When H4MnAs3NS6 [R3] (+2.25% biaxial strain in the (0001) plane) is calculated with hybrid DFT (HSE06), the strain along the (0001) plane normal is -1.243 %.
When monoclinic NaHfPO5 [C2/c, no. 15] is calculated with DFT-PBEsol, the electron effective mass m* is 0.86 m_e.
We ran SevenNet-0 (machine-learned potential) on Ca4PbSeI2 [P2/m] (remark: doubtful: it relaxed to a cell whose proportions differ from the given one's by over 8%) and found that its E_f is -1.3 eV/atom.
We ran DFT (r2SCAN) on tetragonal Ag5Au2 [I4/mmm, no. 139] ((100) biaxial strain, ε = +1%) and found that its cell volume per atom is 18 Å³ per atom.
When tetragonal LuAu2O4 [I41/a, no. 88] is calculated with MACE-MPA-0 (machine-learned potential), the elastic stiffness constant C44 is 49.61 GPa, the ν (Hill average) is 0.342, the v_L (polycrystal) is 4.346 km/s, the transverse acoustic velocity v_T in polycrystalline form is 2.132 km/s and the θ_D from elastic constants is 306.8 K.
When trigonal Mo2IrO6 [P-3m1, no. 164] is calculated with DFT (r2SCAN) (remark: not the ground state), the cell parameter a is 3.515 Å, the lattice parameter c is 8.354 Å, the D_calc is 8.918 g/cc, the mean nearest-neighbour distance is 2.100 Å, the minimum first-shell distance around Mo is 2.113 Å and the maximum first-shell bond length around molybdenum is 2.148 Å.
When triclinic C2H8ClN5O [P-1, no. 2] is calculated with r2SCAN+D3(BJ) (remark: doubtful: the result may have an error that comes from the set-up or the analysis), the electron effective mass m* is 4.63 m_e.
When cubic Pb3GeO [Pm-3m, no. 221] is calculated with SCAN+rVV10, the E_f is -0.2 eV/atom.
When trigonal Sn2In2Te5 [P3m1, no. 156] (P3m1 site ordering, fraction of unlike pairs = 21%) is calculated with r2SCAN+rVV10, the mean density of states in a window of roughly ±0.4 eV centred on E_F is 0.343 states/eV per atom and the ΔE relative to the P-3m1 ordered structure (29% unlike pairs) is -0.527 meV atom⁻¹.
We ran DFT-PBEsol on NbW2Al [I4/mmm] and found that its mean density of states in a window of roughly ±0.4 eV centred on E_F is 0.875 states/eV per atom.
We ran DFT (r2SCAN) on orthorhombic BaGa4O7 [Pmn21, no. 31] and found that its directional harmonic mean hole mass ⟨1/m_h*⟩⁻¹ is 2.541 m_e.
We ran DFT-PBEsol on NaYIn2Cl6 [R3] and found that its lowest zone-center optical phonon frequency (negative if imaginary) is 41.59 cm^-1.
When TiSSe [C2] (I212121 order) is calculated with DFT (r2SCAN), the cell volume per atom is 28 Å³ per atom.
We ran OFR2 on tetragonal ZrCo2Ge3 [I4/mmm, no. 139] ((001) biaxial strain, ε = -3%) and found that its mean density of states in a window of roughly ±0.4 eV centred on E_F is 0.643 states/eV per atom.
When cubic ZnRhTe [F-43m, no. 216] ((110) biaxial strain, ε = -2.4%) is calculated with PET-OMAD-S (machine-learned potential), the cell volume per atom is 19 Å³ per atom.
We ran DFT (r2SCAN) on orthorhombic Ge5S3Te2 [Immm, no. 71] and found that its cell volume per atom is 22 Å³ per atom.